Calculated properties

Within r2SCAN meta-GGA, hcp silver is found to have a plasma energy of 9.3 eV, a root mean square Fermi speed of 1.46 ×10⁶ m/s, a coupling weighted logarithmic mean phonon energy of 12 meV, a coupling weighted root mean square phonon energy of 13 meV, a lambda times mean square phonon energy of 27 meV² and a phonon energy below which half of lambda lies of 13 meV. In the lab, Ag (Fm-3m) shows a plasma energy of 9.2 eV (Drude fit with constant interband permittivity). Within r2SCAN meta-GGA, BaRhIn2 (space group Cmcm) is found to have a plasma energy (a) of 4.3 eV, a plasma energy (b) of 3.0 eV and a plasma energy (c) of 4.1 eV. Ba5Al5Pb (space group P-6m2) was studied in r2SCAN meta-GGA, where its plasma energy equals 2.3 eV, its root mean square Fermi speed equals 0.52 ×10⁶ m/s, its states of both spins at Fermi level equals 0.24 per eV per atom, its electron phonon coupling lambda equals 0.31, its transport electron phonon coupling equals 0.32 and its phonon energy below which half of the transport coupling lies equals 10 meV. shandite-type Rh3Tl2S2 was studied in r2SCAN meta-GGA, where its plasma energy (a) equals 2.9 eV and its plasma energy (c) equals 3.1 eV. Within PBEsol+SOC, Ta5Al3C (space group P63/mcm) is found to have a plasma energy of 2.3 eV, a root mean square Fermi speed of 0.29 ×10⁶ m/s, a coupling weighted logarithmic mean phonon energy of 17 meV, a coupling weighted root mean square phonon energy of 26 meV, a lambda times mean square phonon energy of 230 meV² and a phonon energy below which half of lambda lies of 14 meV. Within r2SCAN meta-GGA, CaGa (space group Cmcm) is found to have a plasma energy of 4.2 eV, a root mean square Fermi speed of 0.62 ×10⁶ m/s, a states of both spins at Fermi level of 0.45 per eV per atom, an electron phonon coupling lambda of 0.59, a transport electron phonon coupling of 0.81 and a phonon energy below which half of the transport coupling lies of 7.9 meV. Within r2SCAN meta-GGA, MoCoB (space group Pnma) is found to have a plasma energy of 1.9 eV, a root mean square Fermi speed of 0.26 ×10⁶ m/s, a states of both spins at Fermi level of 0.20 per eV per atom, an electron phonon coupling lambda of 0.12, a transport electron phonon coupling of 0.13 and a phonon energy below which half of the transport coupling lies of 29 meV. Ti2InC MAX phase was studied in r2SCAN meta-GGA, where its plasma energy equals 3.6 eV, its root mean square Fermi speed equals 0.52 ×10⁶ m/s, its coupling weighted logarithmic mean phonon energy equals 31 meV, its coupling weighted root mean square phonon energy equals 40 meV, its lambda times mean square phonon energy equals 220 meV² and its phonon energy below which half of lambda lies equals 31 meV. ScZr3Sn2C2 (space group P3m1) was studied in r2SCAN meta-GGA, where its plasma energy equals 4.2 eV, its root mean square Fermi speed equals 0.58 ×10⁶ m/s, its states of both spins at Fermi level equals 0.36 per eV per atom, its electron phonon coupling lambda equals 0.35, its transport electron phonon coupling equals 0.38 and its phonon energy below which half of the transport coupling lies equals 19 meV. Within r2SCAN meta-GGA, WN (tungsten mononitride) (space group Pm-3m) is found to have a plasma energy of 5.5 eV, a root mean square Fermi speed of 0.72 ×10⁶ m/s, a states of both spins at Fermi level of 0.26 per eV per atom, an electron phonon coupling lambda of 0.56, a transport electron phonon coupling of 0.57 and a phonon energy below which half of the transport coupling lies of 18 meV. B2 YZn (space group Pm-3m) was studied in r2SCAN meta-GGA, where its plasma energy equals 4.5 eV, its root mean square Fermi speed equals 0.44 ×10⁶ m/s, its states of both spins at Fermi level equals 0.92 per eV per atom, its electron phonon coupling lambda equals 0.54, its transport electron phonon coupling equals 0.69 and its phonon energy below which half of the transport coupling lies equals 14 meV. Mg3Rh4Si (space group I4/mmm) was studied in r2SCAN meta-GGA, where its plasma energy (a) equals 6.0 eV and its plasma energy (c) equals 5.6 eV. CaNi2Si (space group P63/mmc) was studied in r2SCAN meta-GGA, where its plasma energy equals 5.6 eV, its root mean square Fermi speed equals 0.61 ×10⁶ m/s, its states of both spins at Fermi level equals 0.54 per eV per atom, its electron phonon coupling lambda equals 0.34, its transport electron phonon coupling equals 0.34 and its phonon energy below which half of the transport coupling lies equals 20 meV. Within r2SCAN meta-GGA, Ho2NiAs2 (space group P63/mmc) is found to have a plasma energy of 2.1 eV, a root mean square Fermi speed of 0.41 ×10⁶ m/s, a coupling weighted logarithmic mean phonon energy of 11 meV, a coupling weighted root mean square phonon energy of 15 meV, a lambda times mean square phonon energy of 54 meV² and a phonon energy below which half of lambda lies of 11 meV. Within PBEsol+SOC, BiCu3Se4 (space group I-42m) is found to have a plasma energy (a) of 2.6 eV and a plasma energy (c) of 2.4 eV. Within r2SCAN meta-GGA, Ba2PtIrN2 (space group Pmmm) is found to have a plasma energy of 4.7 eV, a root mean square Fermi speed of 0.78 ×10⁶ m/s, a coupling weighted logarithmic mean phonon energy of 22 meV, a coupling weighted root mean square phonon energy of 50 meV, a lambda times mean square phonon energy of 280 meV² and a phonon energy below which half of lambda lies of 15 meV. LaMgPdGe2 (space group I-4m2) was studied in r2SCAN meta-GGA, where its plasma energy equals 3.9 eV, its root mean square Fermi speed equals 0.66 ×10⁶ m/s, its coupling weighted logarithmic mean phonon energy equals 14 meV, its coupling weighted root mean square phonon energy equals 17 meV, its lambda times mean square phonon energy equals 76 meV² and its phonon energy below which half of lambda lies equals 14 meV. BaSr2Ga2Ge2 (space group Immm) was studied in r2SCAN meta-GGA, where its plasma energy (a) equals 3.1 eV, its plasma energy (b) equals 2.5 eV and its plasma energy (c) equals 0.89 eV. Within r2SCAN meta-GGA, Zr2SbP (space group P63/mmc) is found to have a plasma energy (a) of 2.6 eV and a plasma energy (c) of 2.3 eV. Within r2SCAN meta-GGA, Sc6As5S (space group C2/m) is found to have a plasma energy of 3.4 eV, a root mean square Fermi speed of 0.70 ×10⁶ m/s, a coupling weighted logarithmic mean phonon energy of 25 meV, a coupling weighted root mean square phonon energy of 27 meV, a lambda times mean square phonon energy of 100 meV² and a phonon energy below which half of lambda lies of 29 meV. Within PBEsol+SOC, BaPt2Ga4 (space group Immm) is found to have a plasma energy of 4.8 eV, a root mean square Fermi speed of 0.68 ×10⁶ m/s, a coupling weighted logarithmic mean phonon energy of 12 meV, a coupling weighted root mean square phonon energy of 15 meV, a lambda times mean square phonon energy of 84 meV² and a phonon energy below which half of lambda lies of 12 meV. Within r2SCAN meta-GGA, Ca4PtGa3 (space group Pmm2) is found to have a plasma energy (a) of 4.6 eV, a plasma energy (b) of 3.4 eV and a plasma energy (c) of 1.8 eV. CaBi2 (space group Cmcm) was studied in PBEsol+SOC, where its plasma energy (a) equals 3.9 eV, its plasma energy (b) equals 2.0 eV and its plasma energy (c) equals 3.7 eV. Within PBEsol+SOC, ThAu2Al2 (space group P4/nmm) is found to have a plasma energy of 4.1 eV, a root mean square Fermi speed of 0.54 ×10⁶ m/s, a states of both spins at Fermi level of 0.44 per eV per atom, an electron phonon coupling lambda of 0.37, a transport electron phonon coupling of 0.40 and a phonon energy below which half of the transport coupling lies of 9.3 meV. Within PBEsol+SOC, Sc8Te (space group P-62m) is found to have a plasma energy of 2.3 eV, a root mean square Fermi speed of 0.21 ×10⁶ m/s, a coupling weighted logarithmic mean phonon energy of 16 meV, a coupling weighted root mean square phonon energy of 18 meV, a lambda times mean square phonon energy of 110 meV² and a phonon energy below which half of lambda lies of 16 meV. Mg2PtAg (space group Fm-3m) was studied in r2SCAN meta-GGA, where its plasma energy equals 7.8 eV, its root mean square Fermi speed equals 1.13 ×10⁶ m/s, its states of both spins at Fermi level equals 0.30 per eV per atom, its electron phonon coupling lambda equals 0.25, its transport electron phonon coupling equals 0.25 and its phonon energy below which half of the transport coupling lies equals 9.5 meV. Within r2SCAN meta-GGA, Cu3AsSe4 (space group P-43m) is found to have a plasma energy of 2.9 eV, a root mean square Fermi speed of 0.46 ×10⁶ m/s, a states of both spins at Fermi level of 0.31 per eV per atom, an electron phonon coupling lambda of 0.32, a transport electron phonon coupling of 0.35 and a phonon energy below which half of the transport coupling lies of 9.9 meV. Within r2SCAN meta-GGA, Ti3TaN4 (space group Pm-3m) is found to have a plasma energy of 8.6 eV, a root mean square Fermi speed of 0.81 ×10⁶ m/s, a states of both spins at Fermi level of 0.42 per eV per atom, an electron phonon coupling lambda of 1.18, a transport electron phonon coupling of 1.72 and a phonon energy below which half of the transport coupling lies of 21 meV. TaFeP (space group Pnma) was studied in r2SCAN meta-GGA, where its plasma energy equals 1.9 eV, its root mean square Fermi speed equals 0.27 ×10⁶ m/s, its coupling weighted logarithmic mean phonon energy equals 25 meV, its coupling weighted root mean square phonon energy equals 31 meV, its lambda times mean square phonon energy equals 140 meV² and its phonon energy below which half of lambda lies equals 27 meV. La3Ni2B2N3 (space group I4/mmm) was studied in r2SCAN meta-GGA, where its plasma energy equals 4.2 eV, its root mean square Fermi speed equals 0.53 ×10⁶ m/s, its coupling weighted logarithmic mean phonon energy equals 27 meV, its coupling weighted root mean square phonon energy equals 37 meV, its lambda times mean square phonon energy equals 650 meV² and its phonon energy below which half of lambda lies equals 24 meV. Within r2SCAN meta-GGA, Ca2Ni12P7 (space group P-6) is found to have a plasma energy (a) of 1.9 eV and a plasma energy (c) of 3.5 eV. Within r2SCAN meta-GGA, ScGe2 (space group Cmcm) is found to have a plasma energy (a) of 5.6 eV, a plasma energy (b) of 4.2 eV and a plasma energy (c) of 6.6 eV.